Simulation summary

At the DFT (r2SCAN) level, a Cu substitutional on Rh (CuRh) in Nb$_{3}$Rh intermetallic (space group Pm$\bar{3}$n) (1 in 8) shows a density of states within about 0.4 eV of the Fermi energy of 0.853 states/eV per atom.
At the rVV10 level, a S substitutional on I (SI) (site 2 of 3) in ordered TiBr$_{0.5}$I$_{2.5}$ (space group Amm2) (1 in 20) shows a density of states within about 0.4 eV of the Fermi energy of 0.691 states/eV per atom, a spin polarization around the Fermi energy of 4.42 %, a net spin magnetic moment per cell of 0.965 μB and a maximum local spin moment of 0.259 μB.
At the hybrid DFT (HSE06) level, Mg$_{2}$Ga intermetallic (space group P31m) shows a density of states within about 0.4 eV of the Fermi energy of 0.276 states/eV per atom.
At the DFT-LDA level, V$_{4}$In$_{2}$CN (space group P$\bar{3}$m1) shows a density of states within about 0.4 eV of the Fermi energy of 0.793 states/eV per atom.